Computed values

compound & space group & method & resistivity at 300 K of a square wire 8 nm wide [μΩ cm] \\
\hline
N4 Ti5 & I4/m, #87 & DFT (PBEsol) & 52.1 \\
C6 Hf6 Sn4 Ta3 & P-3m1, #164 & DFT (PBEsol) & 32.3 \\